At the PBEsol level, the fcc Ir(111) / about 10 Å of melt-quenched TiN / fcc Ir(111) junction (the lowest in energy of 3 small samples, listed from the bottom up, close-packed rows parallel, the two leads aligned) (remark: the same calculation in r2SCAN missed its lab check; a learned potential made the glass; the film is partly ordered) shows a lowest unrelaxed work of separation among the cuts of 4.50 J/m2, a relaxed separation work at the cut weakest under rigid separation of 4.27 J/m2, an unrelaxed Wad, lower Ir/TiN of 4.67 J/m2 and a rigid W_sep of the interface between TiN and upper Ir of 5.28 J/m2. At the r2SCAN+rVV10 on r2SCAN geometries level, brittle cleavage parallel to the (10-11) crystallographic plane of hexagonal silicon nitride [P63/m] (β-Si3N4-type structure, cut between atomic planes 0.26 Å apart, with N outermost on both sides) (remark: not checked against measurements) shows a rigid W_sep (both faces together, unrelaxed) of 8.25 J/m2 and a peak cohesive stress in unrelaxed cleavage, approximated by the stress at r2SCAN's peak-stress opening of 63.5 GPa. At the r2SCAN level, the hcp Ru(0001) / about 15 Å of melt-quenched TiN / hcp Ru(0001) junction (mean of 3 small samples, listed from the bottom up, close-packed rows parallel) (remark: this method missed its lab check; a learned potential made the glass) shows a lowest unrelaxed work of separation among the cuts of 3.60 J/m2 and a relaxed separation work at the cut weakest under rigid separation of 2.68 J/m2. At the r2SCAN level, the bcc Mo(110) / about 10 Å of melt-quenched Ta / bcc Mo(110) junction (mean of 2 small samples, listed from the bottom up, close-packed rows parallel) (remark: this method missed its lab check; a learned potential made the glass; the film has at least partly crystallized; it has moments that may be an artifact) shows a lowest unrelaxed work of separation among the cuts of 4.89 J/m2 and a relaxed separation work at the cut weakest under rigid separation of 4.61 J/m2. At the r2SCAN level, the Mo/Ta3SiN2/Mo sandwich with bcc (110) leads and ~10 Å of melt-quenched Ta3SiN2 (mean of 3 small samples, listed from the bottom up, close-packed rows parallel) (remark: this method missed its lab check; a learned potential made the glass) shows a lowest unrelaxed work of separation among the cuts of 4.63 J/m2 and a relaxed separation work at the cut weakest under rigid separation of 3.23 J/m2. According to r2SCAN, the CsCl-type NiAl(110) / about 10 Å of melt-quenched Ti3SiN4 / CsCl-type NiAl(110) junction (mean of 3 small samples, listed from the bottom up, close-packed rows parallel) (remark: this method missed its lab check; a learned potential made the glass; it has moments that may be an artifact) has a lowest unrelaxed work of separation among the cuts of 2.78 J/m2 and a relaxed separation work at the cut weakest under rigid separation of 2.01 J/m2. At the RPBE level, the Mo/TiN/Mo sandwich with bcc (110) leads and ~10 Å of melt-quenched TiN (the lowest in energy of 3 small samples, listed from the bottom up, close-packed rows parallel) (remark: the same calculation in r2SCAN missed its lab check; a learned potential made the glass; the film has reacted with the leads) shows a lowest unrelaxed work of separation among the cuts of 4.00 J/m2, a relaxed separation work at the cut weakest under rigid separation of 2.56 J/m2, an unrelaxed Wad, lower Mo/TiN of 5.78 J/m2 and a rigid W_sep of the interface between TiN and upper Mo of 4.21 J/m2. According to r2SCAN, the CsCl-type IrAl(110) / about 10 Å of melt-quenched TiN / CsCl-type IrAl(110) junction (mean of 3 small samples, listed from the bottom up, close-packed rows parallel) (remark: this method missed its lab check; a learned potential made the glass) has a lowest unrelaxed work of separation among the cuts of 3.32 J/m2 and a relaxed separation work at the cut weakest under rigid separation of 2.19 J/m2. According to r2SCAN, the hcp Ru(0001) / ~20 Å melt-quenched TaN / hcp Ru(0001) junction (mean of 3 small samples, listed from the bottom up, close-packed rows parallel) (remark: this method missed its lab check; a learned potential made the glass; it has moments that may be an artifact) has a lowest unrelaxed work of separation among the cuts of 4.14 J/m2 and a relaxed separation work at the cut weakest under rigid separation of 2.34 J/m2. According to PBEsol, the hcp Ru(0001) / ~10 Å melt-quenched Ta3SiN2 / hcp Ru(0001) junction (the lowest in energy of 3 small samples, listed from the bottom up, close-packed rows parallel) (remark: the same calculation in r2SCAN missed its lab check; a learned potential made the glass) has a lowest unrelaxed work of separation among the cuts of 4.94 J/m2, a relaxed separation work at the cut weakest under rigid separation of 4.56 J/m2, an unrelaxed Wad, lower Ru/Ta3SiN2 of 4.94 J/m2 and a rigid W_sep of the interface between Ta3SiN2 and upper Ru of 5.36 J/m2. At the PBEsol level, the fcc-Ir(111)/melt-quenched-TaN/fcc-Ir(111) stack with a barrier of about 10 Å (the lowest in energy of 3 small samples, listed from the bottom up, close-packed rows parallel, the two leads aligned) (remark: the same calculation in r2SCAN missed its lab check; a learned potential made the glass; the film is partly ordered) shows a lowest unrelaxed work of separation among the cuts of 4.09 J/m2, a relaxed separation work at the cut weakest under rigid separation of 3.90 J/m2, an unrelaxed Wad, lower Ir/TaN of 6.82 J/m2 and a rigid W_sep of the interface between TaN and upper Ir of 6.88 J/m2. At the r2SCAN level, the W/TaN/W sandwich with bcc (110) leads and ~10 Å of melt-quenched TaN (mean of 3 small samples, listed from the bottom up, close-packed rows parallel) (remark: this method missed its lab check; a learned potential made the glass) shows a lowest unrelaxed work of separation among the cuts of 4.98 J/m2 and a relaxed separation work at the cut weakest under rigid separation of 3.13 J/m2. According to RPBE, the CsCl-type RuAl(110) / about 10 Å of melt-quenched TaN / CsCl-type RuAl(110) junction (the lowest in energy of 3 small samples, listed from the bottom up, close-packed rows parallel) (remark: the same calculation in r2SCAN missed its lab check; a learned potential made the glass) has a lowest unrelaxed work of separation among the cuts of 3.51 J/m2, a relaxed separation work at the cut weakest under rigid separation of 3.34 J/m2, a rigid work of separation (between the lower RuAl and the TaN) of 4.34 J/m² and a rigid work of separation (between the TaN and the upper RuAl) of 4.00 J/m². According to r2SCAN, the B20 CoSi(001) / about 10 Å of melt-quenched TiN / B20 CoSi(001) junction (the lowest in energy of 3 small samples, listed from the bottom up, close-packed rows parallel) (remark: this method missed its lab check; a learned potential made the glass; the film is partly ordered) has a lowest unrelaxed work of separation among the cuts of 3.35 J/m2, a relaxed separation work at the cut weakest under rigid separation of 2.30 J/m2, a rigid work of separation (between the lower CoSi and the TiN) of 3.40 J/m² and a rigid work of separation (between the TiN and the upper CoSi) of 3.35 J/m². According to r2SCAN, the Mo/MoO3/Mo sandwich with bcc (110) leads and ~4 Å of melt-quenched MoO3 (the lowest in energy of 3 small samples, listed from the bottom up, close-packed rows parallel) (remark: this method missed its lab check; a learned potential made the glass; the film has reacted with the leads) has a lowest unrelaxed work of separation among the cuts of 2.96 J/m2, a relaxed separation work at the cut weakest under rigid separation of 1.73 J/m2, an unrelaxed Wad, lower Mo/MoO3 of 6.95 J/m2 and a rigid W_sep of the interface between MoO3 and upper Mo of 7.32 J/m2. At the r2SCAN level, the C11b MoSi2(110) / about 5 Å of melt-quenched TiN / C11b MoSi2(110) junction (the lowest in energy of 3 small samples, listed from the bottom up, close-packed rows parallel) (remark: this method missed its lab check; a learned potential made the glass; the film has reacted with the leads) shows a lowest unrelaxed work of separation among the cuts of 3.00 J/m2, a relaxed separation work at the cut weakest under rigid separation of 2.19 J/m2, a rigid work of separation (between the lower MoSi2 and the TiN) of 3.38 J/m² and a rigid work of separation (between the TiN and the upper MoSi2) of 3.28 J/m². According to r2SCAN+rVV10 on r2SCAN geometries, brittle cleavage parallel to the (110) crystallographic plane of cubic lead(II) sulfide [Fm-3m] (cut between atomic planes 2.11 Å apart, with Pb and S outermost on both sides) (remark: not checked against measurements) has a rigid W_sep (both faces together, unrelaxed) of 1.554 J/m2 and a peak cohesive stress in unrelaxed cleavage, approximated by the stress at r2SCAN's peak-stress opening of 8.34 GPa. At the r2SCAN+rVV10 on r2SCAN geometries level, brittle cleavage parallel to the (01-12) crystallographic plane of rhombohedral bismuth [R-3m] (A7 structure, cut between atomic planes 3.07 Å apart) (remark: not checked against measurements) shows a rigid W_sep (both faces together, unrelaxed) of 1.185 J/m2 and a peak cohesive stress in unrelaxed cleavage, approximated by the stress at r2SCAN's peak-stress opening of 7.35 GPa. At the r2SCAN level, the bcc Mo(110) / about 10 Å of melt-quenched Ti3SiN4 / bcc Mo(110) junction (the lowest in energy of 3 small samples, listed from the bottom up, close-packed rows parallel) (remark: this method missed its lab check; a learned potential made the glass) shows a lowest unrelaxed work of separation among the cuts of 4.03 J/m2, a relaxed separation work at the cut weakest under rigid separation of 2.72 J/m2, an unrelaxed Wad, lower Mo/Ti3SiN4 of 6.50 J/m2 and a rigid W_sep of the interface between Ti3SiN4 and upper Mo of 5.44 J/m2. According to RPBE, the C11b MoSi2(110) / about 5 Å of melt-quenched TaN / C11b MoSi2(110) junction (the lowest in energy of 3 small samples, listed from the bottom up, close-packed rows parallel) (remark: the same calculation in r2SCAN missed its lab check; a learned potential made the glass) has a lowest unrelaxed work of separation among the cuts of 3.16 J/m2, a relaxed separation work at the cut weakest under rigid separation of 1.73 J/m2, a rigid work of separation (between the lower MoSi2 and the TaN) of 3.79 J/m² and a rigid work of separation (between the TaN and the upper MoSi2) of 3.16 J/m². At the RPBE level, the fcc-Rh(111)/melt-quenched-TaN/fcc-Rh(111) stack with a barrier of about 5 Å (the lowest in energy of 3 small samples, listed from the bottom up, close-packed rows parallel, the two leads aligned) (remark: the same calculation in r2SCAN missed its lab check; a learned potential made the glass) shows a lowest unrelaxed work of separation among the cuts of 2.91 J/m2, a relaxed separation work at the cut weakest under rigid separation of 2.74 J/m2, an unrelaxed Wad, lower Rh/TaN of 4.86 J/m2 and a rigid W_sep of the interface between TaN and upper Rh of 4.16 J/m2. At the PBEsol level, the fcc-Cu(111)/melt-quenched-W5Si3/fcc-Cu(111) stack with a barrier of about 10 Å (the lowest in energy of 3 small samples, listed from the bottom up, close-packed rows parallel, the two leads twinned) (remark: the same calculation in r2SCAN missed its lab check; a learned potential made the glass) shows a lowest unrelaxed work of separation among the cuts of 3.19 J/m2, a relaxed separation work at the cut weakest under rigid separation of 2.80 J/m2, an unrelaxed Wad, lower Cu/W5Si3 of 3.19 J/m2 and a rigid W_sep of the interface between W5Si3 and upper Cu of 3.65 J/m2. According to r2SCAN, the fcc Ir(111) / about 10 Å of melt-quenched Ta2N / fcc Ir(111) junction (mean of 3 small samples, listed from the bottom up, close-packed rows parallel, the two leads twinned) (remark: this method missed its lab check; a learned potential made the glass) has a lowest unrelaxed work of separation among the cuts of 3.83 J/m2 and a relaxed separation work at the cut weakest under rigid separation of 3.57 J/m2. According to PBEsol, the L12 Al3Sc(111) / about 5 Å of melt-quenched TaN / L12 Al3Sc(111) junction (the lowest in energy of 3 small samples, listed from the bottom up, close-packed rows parallel, the two leads aligned) (remark: the same calculation in r2SCAN missed its lab check; a learned potential made the glass; the film has reacted with the leads) has a lowest unrelaxed work of separation among the cuts of 2.77 J/m2, a rigid work of separation (between the lower Al3Sc and the TaN) of 4.46 J/m² and a rigid work of separation (between the TaN and the upper Al3Sc) of 4.63 J/m².